When C14H13N5OZn (P-1) is calculated with r²SCAN+rVV10, the N 2p orbital occupancy per atom is 3.4, the mean energy of the filled nitrogen 2p states measured from the valence band edge is -4.57 eV, the H 1s orbital occupancy per atom is 0.7 and the mean energy of the filled hydrogen 1s states measured from the valence band edge is -6.02 eV. We ran r2SCAN meta-GGA on CuAuGa4 (P4/mmm) and found that its Ga 4p orbital occupancy per atom is 2.1 and its Ga 4p-band center vs. E_F (occupied states) is -3.91 eV. We ran r²SCAN+U on BaFe4InO7 (P2_1) and found that its Ba 5p orbital occupancy per atom is 5.9, its mean energy of the filled barium 5p states measured from the valence band edge is -12.57 eV, its Fe 3d orbital occupancy per atom is 6.1, its mean energy of the filled iron 3d states measured from the valence band edge is -4.23 eV, its In 5s orbital occupancy per atom is 0.5 and its mean energy of the filled indium 5s states measured from the valence band edge is -6.56 eV. When AgFeBrCl3 (P1) is calculated with r²SCAN+U+rVV10, the Cl 3p orbital occupancy per atom is 5.5 and the mean energy of the filled chlorine 3p states measured from the valence band edge is -2.37 eV.